Calculated properties

* film of lanthanum yttrium oxide (001) on gallium antimonide (110): r²SCAN+rVV10 with HSE06 band edges valence offset (film less substrate) -3.01 eV, conduction offset (film less substrate) 2.73 eV
* C<sub>49</sub>-TiSi<sub>2</sub> contact on silicon(001), with Bi segregated at the interface: r²SCAN with HSE06 band edges (remark: this method failed its lab check) electron barrier 0.71 eV, hole barrier 0.41 eV
* gallium arsenide/InAlP (In content 25%) heterostructure, coherently strained to (110)-oriented GaAs: HSE06+SOC electron barrier from the first layer into the second 0.006 eV, hole barrier from the first layer into the second 0.844 eV, calculated first layer's gap 1.304 eV, calculated second layer's gap 2.154 eV
* film of AlGaAs<sub>2</sub>(100) [zincblende (110)] on InGaAs<sub>2</sub>(100) [zincblende (110)]: HSE06 (remark: not checked against measurements) valence offset (film less substrate) -0.42 eV, conduction offset (film less substrate) 0.76 eV